compound, system, method, remark, "penetration barrier through the adlayer, relative to the gas-phase molecule [eV]"
Mo(CO)6 adsorbed on Mo(110) already carrying 9.1 CO adsorbates per square nanometre, in-plane cell area 1.75 nm², rev-vdW-DF2, "a rough estimate, and no saddle; the path's top lies elsewhere", 0.21